TaRh2Ni (P4/mmm) by hybrid DFT (HSE06) -> bulk elastic modulus 274 GPa
Cd₂Fe₃Si (R3̄m, no. 166) by hybrid DFT (HSE06) -> bulk elastic modulus 100 GPa